Calculated properties

monoclinic ordered CdS0.6Se0.4 (#8), -1.5% equibiaxial strain in (001)
functional: PBE
unit-cell edge length a: 13.94 Å
length of lattice vector b: 4.202 Å
c lattice constant: 10.49 Å
mass per unit volume: 5.001 g/cm3
average nearest-neighbour interatomic distance: 2.579 Å
shortest bond length from Cd to its first coordination sphere: 2.553 Å

ZnBiF6 (R-3), +1.2% uniaxial strain along [0001]
functional: PBEsol
unit-cell edge length a: 5.537 Å
c lattice constant: 14.52 Å
mass per unit volume: 5.018 g/cm3
average nearest-neighbour interatomic distance: 2.014 Å
shortest bond length from F to its first coordination sphere: 1.994 Å
longest center-to-vertex distance in the F coordination polyhedron: 2.152 Å

orthorhombic Nb2TaCN2 (#44), -1% equibiaxial strain in (010)
functional: PBE
unit-cell edge length a: 3.098 Å
length of lattice vector b: 4.425 Å
c lattice constant: 9.521 Å
mass per unit volume: 10.35 g/cm3
average nearest-neighbour interatomic distance: 2.174 Å
shortest bond length from N to its first coordination sphere: 2.214 Å

TiSiO4 (P2), -1.5% uniaxial strain along [001]
functional: PBEsol
unit-cell edge length a: 5.808 Å
length of lattice vector b: 5.350 Å
c lattice constant: 9.093 Å
mass per unit volume: 2.468 g/cm3
average nearest-neighbour interatomic distance: 1.674 Å
shortest bond length from O to its first coordination sphere: 1.625 Å

trigonal CSi3 (#156), -1.2% equibiaxial strain in (0001)
functional: r2SCAN
unit-cell edge length a: 3.376 Å
c lattice constant: 11.71 Å
mass per unit volume: 2.764 g/cm3
average nearest-neighbour interatomic distance: 2.039 Å
shortest bond length from C to its first coordination sphere: 1.906 Å
longest center-to-vertex distance in the C coordination polyhedron: 2.031 Å

trigonal VNbTaN3 (#156)
functional: LDA
unit-cell edge length a: 2.851 Å
c lattice constant: 8.281 Å
mass per unit volume: 10.45 g/cm3
average nearest-neighbour interatomic distance: 2.132 Å
shortest bond length from V to its first coordination sphere: 2.083 Å
longest center-to-vertex distance in the V coordination polyhedron: 2.090 Å

rhombohedral ordered Ge1.5Si1.5N4 (#146), -1% equibiaxial strain in (0001)
functional: PBE
unit-cell edge length a: 9.351 Å
c lattice constant: 5.828 Å
mass per unit volume: 4.675 g/cm3
average nearest-neighbour interatomic distance: 1.767 Å
shortest bond length from N to its first coordination sphere: 1.736 Å
longest center-to-vertex distance in the N coordination polyhedron: 1.869 Å

In2AlP2Sb (I-4m2), +0.75% biaxial strain in the (001) plane
functional: PBE
unit-cell edge length a: 4.287 Å
c lattice constant: 17.89 Å
mass per unit volume: 4.449 g/cm3
average nearest-neighbour interatomic distance: 2.562 Å
shortest bond length from Al to its first coordination sphere: 2.457 Å
longest center-to-vertex distance in the Al coordination polyhedron: 2.457 Å